monoclinic Ba3Zn2P4(1 0 0) (C2/m, monoclinic), terminated by P over Zn by r2SCAN+rVV10 -> directionally averaged tensile surface stress 1.2 N/m
Cu3Au-type Ni3In(1 1 1), terminated by Ni3In over Ni3In by DFT (r2SCAN) -> directionally averaged tensile surface stress 2.2 N/m
tetragonal Nb2CrB2(2 0 1) (P4/mbm, tetragonal), terminated by B over Nb by DFT (r2SCAN) -> directionally averaged tensile surface stress 1.9 N/m
La3NiWO6S3 (P63/m), (11-20) surface, ending in half a plane of La over S by DFT (r2SCAN) -> directionally averaged tensile surface stress 0.5 N/m
orthorhombic SmAuAl(0 0 1) (Pnma, orthorhombic), terminated by Sm over Au by DFT (r2SCAN) -> directionally averaged tensile surface stress 2.6 N/m
CrB-type yttrium monosilicide(0 1 0), terminated by Y over Si by DFT (r2SCAN) -> directionally averaged tensile surface stress 1.4 N/m
orthorhombic YCoGe(0 0 1) (Pnma, orthorhombic), terminated by Y over Ge by DFT (r2SCAN) -> directionally averaged tensile surface stress 1.8 N/m
rhombohedral MgIn2N2(0001) (R-3m, rhombohedral), terminated by In over N by DFT (r2SCAN) -> directionally averaged tensile surface stress 1.6 N/m
Ca2MgNi2 (Immm), (001) surface, ending in Ca over MgNi2 by DFT (r2SCAN) -> directionally averaged tensile surface stress 1.2 N/m
Pr2Co2I (P63/mmc), (10-10) surface, ending in Co2I over 4 Pr by r2SCAN+rVV10 -> directionally averaged tensile surface stress 0.3 N/m
monoclinic Cu2HgSiTe3S(0 1 0) (Cm, monoclinic), terminated by CuTe over HgSiTeS by r2SCAN+rVV10 -> directionally averaged tensile surface stress 0.1 N/m
monoclinic BaPt4As6(0 0 1) (C2/c, monoclinic), terminated by a half-occupied layer of BaPt2 over As by DFT (r2SCAN) -> directionally averaged tensile surface stress 0.7 N/m